Simulation summary

At the level of a mean-field microkinetic model on r2SCAN+rVV10//rev-vdW-DF2 (worse than guessing on published processes), Co(iPr-amd)2/Al(CH3)3 thermal ALD of Co on Co(0001) (doses: 10 Pa for 2 s then 100 Pa for 10 s, with 5 s purges, iPr-amd: N,N'-diisopropylacetamidinate) (remark: this model missed its lab check; the precursor already loosens a ligand as it lands; the model has no sink for the precursor's carbon, so any that stays limits growth; the precursor may be bound too weakly, as this method favours another spin; saturation is unsure, as dense layers rebuild the surface; the cycles deposit an excess of the co-reactant's metal, with solid C favoured; the co-reactant alone keeps depositing its own metal) shows a net Co growth per cycle (400 °C) of 0.00 atoms/nm².